TiO2 in the rutile structure with Ge occupying 1 of the Ti sites in 8 formula units, commensurately strained (101) thin film on MoO2, film space group P1 | PBEsol (remark: not checked against measurements) | ω_min of the optical phonons at Γ (24-atom cell, nonanalytic term excluded): 60 cm^-1 | highest optic-mode wavenumber at the Brillouin-zone centre (cell of 24 atoms, LO–TO splitting omitted): 759 cm^-1
gas-phase dissociation InMeBr2⁻ → InMeBr + Br⁻ | ωB97M-V//ωB97X-D3(BJ) (remark: not checked against measurements) | ΔE of dissociation at 0 K: 1.81 eV
short-circuited metal-insulator-metal stack (metal: Al(111), insulator: wurtzite Al0.67Sc0.33N(0001)), 8 cation planes thick, ordered alloy with zigzag chains of the rarer cation, fcc Al strained to fit the film, abrupt single-domain model, with 1/3 N removed and 1/3 O added for each outermost cation at its top interface, polarized toward the top interface | r2SCAN+rVV10 (remark: not checked against measurements; an electrode reconstructed; an electrode reconstructed in the reference capacitor) | top-interface n-type SBH change from its stoichiometric value: -0.70 eV
bare, unpassivated amorphous InGaZnO4, C atom (in C4H10Ga; bonded to 2 H, C and Ga; C-C 1.53 Å, C-Ga 1.99 Å) of reacted GaEt3 (split into C4H10Ga (on O) and C2H5 (on Ga)), θ = 0.86 nm⁻² | HSE06 ΔSCF on r2SCAN+rVV10 geometries (remark: its lab check passed, but had no case like this; one small patch, and a learned potential made the glass; other products may be lower) | C 1s XPS peak position on a binding-energy scale zeroed at the adsorbate-free surface's vacuum level and calibrated with one measured line: 289.37 eV
the aqueous cleavage of the Si-O bond of SiF3-OSi(OH)3 (a cluster model of SiO2) by HF2⁻, 3 further explicit waters, etchant at 1 mol/L, associative path | r2SCAN-D4/SMD//B3LYP-D4 (remark: this method missed its lab check) | G_rel of the 4th TS (Si–O bond-breaking step, 25 °C, separated reactants as reference): -29.9 kJ/mol | G_rel of the product complex (25 °C, reference: infinitely separated reactants): -57.4 kJ/mol
SiBr3* dissociation to SiBr2* + Br* at the (110) surface of molybdenum | harmonic transition-state theory on r2SCAN+rVV10//rev-vdW-DF2 (remark: the same calculation in rev-vdW-DF2 missed its lab check on barriers; the saddle is mainly another motion than the bond's breaking; further bonds break past the saddle) | log10 k_fwd (s⁻¹) at 200 °C: 11.7 | log10 k_fwd (s⁻¹) at 300 °C: 11.8 | log10 k_fwd (s⁻¹) at 400 °C: 11.9 | log10 of the reverse rate coefficient in s⁻¹ per surface site at 300 °C, for unit coverages of the reacting species: -7.4
TiO2/GeO2 superlattice (rutile phase, (110) stacking), 3 and 1 cation planes in turn, stress-free, space group Pmmm, the ideal rutile cell's axes a ≤ b | PBEsol on r2SCAN+rVV10 geometries (remark: not checked against measurements) | average Born effective charge of Ti along the a axis: 5.84 e | average Z*_bb(Ti): 5.84 e | mean cc component of the Born effective charge tensor of Ti: 7.65 e | average Born effective charge of Ge along the a axis: 5.02 e | average Z*_bb(Ge): 5.02 e | mean cc component of the Born effective charge tensor of Ge: 4.48 e
Si substituting for Al at the Σ5 (210)[001] symmetric tilt grain boundary in CsCl-type RuAl, one solute atom per 1.19 nm² | PBEsol (remark: not checked against measurements) | Rice-Wang embrittlement energy per solute atom, signed negative for embrittlers and positive for cohesion enhancers, solute at its lowest-energy site on either fracture surface: 0.27 eV
gas-phase dissociative ionization e⁻ + VCp2 → VCp⁺ + Cp + 2 e⁻ | r2SCAN-D4//ωB97X-D3(BJ) (remark: not checked against measurements) | reaction threshold energy from thermochemistry at 0 K: 10.66 eV
second intermediate in the aqueous cleavage of the Ge-O bond of GeCl3-OGeH3 (a cluster model of GeO2) by HF with H3O⁺, 3 further explicit waters, etchant at 1 mol/L, its parts already together, associative path; at this point: adduct | ωB97M-V/SMD//B3LYP-D4 | Wiberg bond index of the Ge–O bond to the leaving group: 0.61 | partial charge on the central Ge from IAO population analysis: 1.31 e | IAO atomic charge on the departing O atom: -0.78 e | Wiberg bond order of the new Ge–F bond: 0.45
interstitial fluorine in amorphous indium gallium zinc oxide (In:Ga:Zn = 3:2:1), fluoride site in the -1 state, F–cation distances 2.04 Å (Ga) and 2.21 Å (In), E_F at the CB edge, ref. ½F2 | HISS (remark: a learned potential made the glass; not checked against measurements; one site in one model) | energy required to form the defect in charge state -1: -3.62 eV
Ge dangling bond with two Ge and one O back bonds near the Ge(001)/Al2O3 interface, 0.3 Å into the Ge from interface 2, the lower (001) face of Ge against Al2O3, total charge 0, reaction: Ge• + HF → Ge-F + H | RPBE (remark: one path at one site in one model; the released atom ends up bonded, not free; the start was held apart, and is no minimum; a doubtful saddle; no saddle lies above both ends; not checked against measurements) | energy barrier from the initial state to the transition state: 0.00 eV
clean Pt(111) surface, reaction Mo(MeCp)(CO)2(NO) → Mo(MeCp)(CO)2* + NO* (Mo(MeCp)(CO)2(NO) = dicarbonyl(methylcyclopentadienyl)(nitrosyl)molybdenum), 1.07 nm² supercell, gas pressure 10 Pa | transition-state theory on r2SCAN+rVV10 (remark: this method missed its lab check on sticking probabilities; its electronic state is in doubt; the product can fall back, so it assumes a further step that takes 1 s) | log10 of the net rate per site in s⁻¹ at 150 °C, for this reaction in the absence of competing ones: 4.2 | log10 of the net rate per site in s⁻¹ at 250 °C, for this reaction in the absence of competing ones: 4.0 | log10 of the net rate per site in s⁻¹ at 350 °C, for this reaction in the absence of competing ones: 3.5 | log10 of the net rate per site in s⁻¹ at 450 °C, for this reaction in the absence of competing ones: 3.0
gas-phase reaction AlCl(NMe2)2 → AlCl(NMe2) + NMe2 | ωB97M(2)//PBE0-D3(BJ) (remark: not checked against measurements) | BDE at 298 K: 383.9 kJ/mol
Ir(111), with a quarter layer of O in fcc hollows (2×2), surface Ir atom (bonded to O and 9 Ir, and to Ge of the adsorbate; 1.1 Å below the adsorbate-free surface's top heavy atom; one of 2 alike) beside reacted GeH4 (split into GeH2 (on Ir) and 2 × H (on Ir)), coverage 0.98 per nm² | PBEsol ΔSCF on r2SCAN+rVV10 geometries (remark: its lab check passed, but had no case like this; other products may be lower) | Ir 4f7/2 core-level binding energy relative to E_F (calibrated against one experimental peak): 60.79 eV | ΔE_B(Ir 4f7/2) relative to the substrate line: -0.02 eV
α-quartz SiO2 (space group P3221), S on O's site next to Zr on Si's site, charge 0 | r2SCAN (remark: such values missed their lab check) | initial-state O 1s core-level shift (CLS) in binding energy vs. pristine bulk, mean over 2 atoms 2.4 Å from the defect centre: -0.38 eV | initial-state O 1s BE shift vs. pristine bulk (one atom, 2.7 Å from defect center): -0.28 eV | initial-state Si 2p BE shift vs. pristine bulk (one atom, 2.7 Å from defect center): -0.17 eV | initial-state O 1s core-level shift (CLS) in binding energy vs. pristine bulk, mean over 2 atoms 3.3 Å from the defect centre: -0.03 eV | initial-state Si 2p BE shift vs. pristine bulk (one atom, 3.3 Å from defect center): -0.25 eV | initial-state Si 2p BE shift vs. pristine bulk (one atom, 3.5 Å from defect center): -0.23 eV